Task: estimate the DFT (PBEsol) result for Mg₆NiPtPd₄ (I4/mmm) (under uniaxial strain of +1.6% in the [001] direction) (remark: without LO-TO splitting).
Answer: highest Γ-point phonon frequency 330 cm-1

Experiment gives InN (F-43m) a band gap of 0.61 eV (zincblende, direct).
Task: estimate the HSE06 hybrid DFT result for InN (F-43m).
Answer: theoretical energy band gap 0.5 eV

Task: estimate the HSE06+BSE result for LuFCl₂ (C2/c) (remark: doubtful).
Answer: binding energy Eb of the lowest-energy direct exciton 0.740 eV and refractive index at λ = 589 nm from the Bethe–Salpeter equation 1.995

Task: estimate the DFT (PBEsol) result for LaNiPdAs2 (I-4m2) (+1% biaxial strain in the (110) plane) (remark: without LO-TO splitting).
Answer: highest Γ-point phonon frequency 233 cm-1

Q: What does SevenNet-0+D3(BJ) (machine-learned potential) give for In₂Ga₂S₃Se (Cm) (+1% (100) biaxial strain)?
A: The strain energy is 1.542 meV/atom and the average in-plane stress (tensile positive) is 0.984 GPa.

Task: estimate the PBEsol+SOC result for chalcopyrite AuInTe₂ (remark: without LO-TO splitting).
Answer: highest Γ-point phonon frequency 164 cm-1

Q: What does DFT-LDA give for BaHfSb₂ (R3̄m)?
A: The DOS within ~0.2 eV of EF is 0.234 states/eV per atom and the average vF is 6.252 10⁵ m/s.

Task: estimate the r2SCAN meta-GGA result for YTaB₄ (P6/mmm) (with the lattice vectors of YVB₄).
Answer: phonon contribution to the basal-plane electrical resistivity at 300 K 5.317 μΩ-cm, ρph(300 K) along c 10.72 μΩ-cm, electron-phonon coupling strength λ 0.186 and average distance an electron travels between collisions at 300 K 30.89 nm

Task: estimate the HSE06 hybrid DFT result for K6Hg3O (C2/m) (at 3 GPa) (remark: doubtful: it relaxed to a cell whose proportions differ from the given one's by over 8%).
Answer: theoretical energy band gap 0.0 eV

Q: What does EV93 give for Mg2In3GaO8 (R-3m)?
A: The direction-averaged hole mass mh (harmonic mean) is 1.461 mₑ.

Q: What does r2SCAN meta-GGA give for BaLaAg₂Sn₂ (P3̄m1)?
A: The E_f is -0.6 eV atom⁻¹.

Task: estimate the PET-OMAD-S (machine-learned potential) result for Cd₅ZnSe₂Te₄ (P3m1).
Answer: B0 44 GPa